{"formula": "Hf₅N₄", "sg": "No. 166", "xc": "DFT-r2SCAN", "remark": "elastically unstable", "calculated density [g/cm3]": 13.6}